First-principles data

HSE06-D3(BJ)//r²SCAN+rVV10 predicts that the reaction O-H* + O-Mg(C5H5)* → (O)2Mg* + CpH (later ligand exchange; following O-H* + MgCp2 → O-Mg(C5H5)* + CpH; the grafted Mg is bonded to one O and one OH of the surface) on (101) surface of α-cristobalite SiO$_2$ with 4.9 Q³ silanols per nm² (simulation box cross-sectional area: 1.63 nm2) (remark: r2SCAN+rVV10 missed its lab check on barriers; a lower path may exist; may be largely strain) has an activation barrier of 0.36 eV, a reverse barrier (from the adsorbed products) of 0.45 eV and an overall barrier (largest rise from any state to a later one, desorption included) of 0.92 eV.
r2SCAN predicts that an O atom (bonded to 3 In and 1 Ga; to 2 In and 1 Ga without the defect; 2.46 Å from the defect) at an O vacancy holding one H (charge -1; as H on metal; the missing O was bonded to 3 In and 1 Ga; nearest metals Ga at 1.7 Å, In at 2.0 Å, In at 2.4 Å, In at 2.7 Å and In at 2.9 Å) in amorphous ternary oxide containing indium and gallium in a mole ratio of 1 to 1 (remark: such values missed their lab check; a learned potential made the glass; the structure isn't a minimum in HSE06; it may ionize in a larger cell; metals trap two of the electrons, and in HSE06 such forms are almost never as stable as charge +1) has a quadrupole coupling C_Q of ¹⁷O of 2.80 MHz and a field-gradient asymmetry η of 0.27.